Computed values

The vacancy–sulfur complex (Vac_O–S_O) in alpha-quartz silicon dioxide (charge 0, atom: O with 2 Si at 1.61 to 1.62 Å, 3.2 Å from the defect) was studied in r²SCAN, where its ground-state partial charge on oxygen from Bader analysis equals -1.61 e and its defect-induced change in the Bader charge on oxygen equals 0.01 e.